Calculated properties

- Cu16Mg8PtGe7Te32 in I-42m, (101) surface: r2SCAN+rVV10 surface energy per unit area 0.5 J m⁻²
- scandium indium aluminum nitride (ScIn24Al7N32) in P1, (001) face: r2SCAN surface energy per unit area 1.6 J m⁻²
- zirconium tin oxide (Zr2SnO5) in Pmmn, (001) face: r2SCAN surface energy per unit area 0.5 J m⁻²
- double perovskite strontium copper tellurate(101) slab: r2SCAN (remark: perhaps lowered by a distortion) surface energy per unit area 1.3 J m⁻²
- Heusler Co2FeGe in Fm-3m, (211) surface: r2SCAN+rVV10 surface energy per unit area 2.6 J m⁻²
- cesium niobium nitride (CsNbN2) in Fd-3m, (110) face: r2SCAN surface energy per unit area 1.3 J m⁻²
- thorium copper silicide (ThCu2Si2) in I4/mmm, (116) face: r2SCAN surface energy per unit area 1.5 J m⁻²
- gadolinium hafnate (Gd2Hf2O7) in Fd-3m, (111) face: r2SCAN+rVV10 (remark: may be polar) surface energy per unit area 1.8 J m⁻²
- Y15CrO32(120) slab in Cm: r2SCAN surface energy per unit area 1.0 J m⁻²
- palladium telluride (Pd3Te8) in R-3, (01-12) face: r2SCAN+rVV10 surface energy per unit area 0.5 J m⁻²
- LaCuSbO in P4/nmm, (103) surface: r2SCAN surface energy per unit area 0.7 J m⁻²
- Ta6Mo5Fe intermetallic in Immm, (011) face: r2SCAN surface energy per unit area 3.2 J m⁻²
- CuSnPTe in R3m, (01-12) surface: r2SCAN+rVV10 surface energy per unit area 0.5 J m⁻²
- KGaGeS4 in P21, (011) surface: r2SCAN+rVV10 surface energy per unit area 0.4 J m⁻²
- Al5Sb3Te3 in Pmm2, (132) surface: r2SCAN+rVV10 surface energy per unit area 0.7 J m⁻²
- Ti5NbIr6 intermetallic in Immm, (323) face: r2SCAN surface energy per unit area 2.6 J m⁻²
- ScPd5P in P4/mmm, (001) surface: r2SCAN surface energy per unit area 1.4 J m⁻²
- strontium niobium oxide (Sr6NbO8) in Fm-3m, (111) face: r2SCAN surface energy per unit area 0.6 J m⁻²
- zirconium tantalum silicide (Zr5TaSi4) in P4/m, (111) face: r2SCAN+rVV10 surface energy per unit area 2.4 J m⁻²
- NbRh intermetallic in P2/m, (001) face: r2SCAN surface energy per unit area 2.3 J m⁻²
- zirconium aluminum oxide (Zr3AlO) in Cmcm, (001) face: r2SCAN surface energy per unit area 1.9 J m⁻²
- sodium peroxide (Na2O2) in P-62m, (21-32) face: r2SCAN (remark: may be polar) surface energy per unit area 0.8 J m⁻²
- Bi3OTe3(10-12) slab in P63/m: r2SCAN+rVV10 surface energy per unit area 0.4 J m⁻²
- hafnium titanium germanide (Hf2Ti3Ge4) in P21/c, (11-1) face: r2SCAN surface energy per unit area 1.9 J m⁻²